DFT results

- AgCrHfS4 in Cm: r2SCAN formation energy -1.17 eV/atom
- Al4Pt3IrLa2 in P-4m2: r2SCAN formation energy -1.15 eV/atom
- C10H12O3 in P2_1: r2SCAN+rVV10 formation energy -0.28 eV/atom
- FeLi3P8O24 in C2: r2SCAN+U formation energy -2.25 eV/atom
- SnNb(PO4)2 in C2/m: r2SCAN formation energy -2.30 eV/atom
- MgBaGeSe4 in P2_1/m: r2SCAN+rVV10 formation energy -1.20 eV/atom
- Ba3PuO6 in P21/c: r2SCAN formation energy -3.01 eV/atom [lab value: Ba3PuO6 (phase not stated): formation enthalpy -2997 kJ/mol (single crystal, 298.15 K)]
- La6Ir4Pd in I-42m: r2SCAN formation energy -0.71 eV/atom
- YAgS2 in Imma: r2SCAN formation energy -1.54 eV/atom
- NpTl2F6 in Cmcm: r2SCAN formation energy -3.11 eV/atom
- VCaSrF6 in P-31c: r2SCAN+U formation energy -3.76 eV/atom
- GaNiAs in F-43m: r2SCAN formation energy -0.27 eV/atom
- Ni2CoTa in Pmmn: r2SCAN formation energy -0.26 eV/atom
- CsTcCoP2 in I-4m2: r2SCAN formation energy -0.59 eV/atom
- ordered YIn0.5Al0.5 in P4/mmm: r2SCAN formation energy -0.51 eV/atom
- SrTiF6·2H2O in P2_1/c: r2SCAN formation energy -2.71 eV/atom
- Ir12FeMn3 in P4/mmm: r2SCAN formation energy -0.20 eV/atom
- SnCuPd4Sc2 in R-3m: r2SCAN formation energy -0.75 eV/atom
- Au8Sb in I4/mmm: r2SCAN formation energy 0.06 eV/atom
- CuNa3K3Br8 in C2/m: r2SCAN+rVV10 formation energy -1.54 eV/atom
- InY6Te5 in C2/m: r2SCAN+rVV10 formation energy -1.44 eV/atom
- Ag4Ca2Sr in Immm: r2SCAN formation energy -0.29 eV/atom
- AlPtTcTi in F-43m: r2SCAN formation energy -0.94 eV/atom
- Sr5MgIn4 in P4/mmm: r2SCAN formation energy -0.45 eV/atom
- InY5Se4 in I4/m: r2SCAN+rVV10 formation energy -1.77 eV/atom
- Tm2Si2O7 in C2/m: r2SCAN formation energy -3.56 eV/atom
- Au2PdSrGe in Imm2: r2SCAN formation energy -0.59 eV/atom
- FeTa2Si2 in C2/m: r2SCAN formation energy -0.49 eV/atom
- Sn2InV2 in Cmce: r2SCAN formation energy -0.04 eV/atom
- Ga5Cu5Y2 in Pmmm: r2SCAN formation energy -0.36 eV/atom
- In3Y5S in P6_3/mcm: r2SCAN formation energy -1.00 eV/atom
- ZnNiTiP3O12 in R3c: r2SCAN+U formation energy -2.31 eV/atom